First-principles data

AlIn (Fd-3m, no. 227) / PET-OMAD-S (machine-learned potential) / formation enthalpy: 0.17 eV/atom
Al2BiSb (P-4m2, no. 115) / PET-MAD-S 1.6 (machine-learned potential) / formation enthalpy: -0.13 eV/atom
HfO2 (P3_121, no. 152) / DFT (PBEsol) / formation enthalpy: -3.28 eV/atom [measured: HfO2 (monoclinic, P21/c): formation enthalpy -1144.7 kJ/mol (298 K)]
Sn2AlTaO6 (P4/mmm, no. 123) / DFT (PBE) (remark: doubtful: it includes the strain energy of another functional's geometry) / formation enthalpy: -2.09 eV/atom
Cd2SeTe (R3m, no. 160) / DFT-LDA / formation enthalpy: -0.43 eV/atom
InGa4P2Bi3 (R3m, no. 160) / r²SCAN+rVV10 (remark: doubtful: it includes the strain energy of another functional's geometry) / formation enthalpy: -0.08 eV/atom
KAlNb2O6 (P4/mmm) / DFT (PBE) / formation enthalpy: -2.17 eV/atom
Sr3Hg2 (P4/mbm, no. 127) / DFT (PBE) / formation enthalpy: -0.45 eV/atom
In2AlGaPAs3 (R3m, no. 160) / DFT (PBE) / formation enthalpy: -0.30 eV/atom
KMnI3 (P6_3/mmc, no. 194) / DFT (PBE) / formation enthalpy: -0.95 eV/atom
Hf4AgCu (C2/m) / MACE-MPA-0 (machine-learned potential) / formation enthalpy: -0.13 eV/atom
CdSnSeTe (R3m, no. 160) / r2SCAN meta-GGA (remark: doubtful: it includes the strain energy of another functional's geometry) / formation enthalpy: -0.40 eV/atom
LiCo6P4 (P-6m2, no. 187) / MACE-MPA-0 (machine-learned potential) / formation enthalpy: -0.64 eV/atom
Rb2Cs2Se3S3 (Cm, no. 8) / PET-MAD-S 1.6 (machine-learned potential) / formation enthalpy: -1.00 eV/atom
FeIrNi2 (P-3m1, no. 164) / PET-OMat-S (machine-learned potential) / formation enthalpy: 0.04 eV/atom
BaTm2NiSe5 (I4/mcm, no. 140) / DFT (PBE) / formation enthalpy: -1.71 eV/atom
hexagonal YPdAl / DFT (PBEsol) / formation enthalpy: -0.88 eV/atom
InAl3N4 (Pm) / rSCAN (remark: doubtful: it includes the strain energy of another functional's geometry) / formation enthalpy: -1.18 eV/atom
In4PAsSb2 (Ama2, no. 40) / r2SCAN meta-GGA (remark: doubtful: it includes the strain energy of another functional's geometry) / formation enthalpy: -0.28 eV/atom
SnI2, isolated sheet / DFT (PBE) / formation enthalpy: -0.78 eV/atom
Hg2TeS (P-4m2, no. 115) / PET-OMAD-S+D3(BJ) (machine-learned potential) / formation enthalpy: -0.11 eV/atom
CuAlTe2 (I-42d, no. 122) / DFT (PBEsol) / formation enthalpy: -0.29 eV/atom
Mn2CoNi (P4/mmm) / MACE-MPA-0 (machine-learned potential) / formation enthalpy: -0.05 eV/atom
Y2Pb2O7 (Fd-3m, no. 227) / SCAN (remark: doubtful: it includes the strain energy of another functional's geometry) / formation enthalpy: -2.08 eV/atom